{"compound": "MgTi4Se8", "space_group": "C2/m", "method": "DFT-r2SCAN", "hydrostatic bulk modulus [GPa]": 42.8}